Compound, Symmetry, Case, Theory, Work function [eV]
monoclinic Co2Pt, C2/m, "(100) surface, half a plane of Co termination above CoPt", r2SCAN, 4.53
hexagonal Co2Ta9S6, P-62m, "(11-20) surface, 2 S termination above 2 Ta (out of Ta2S) and S", r2SCAN, 4.73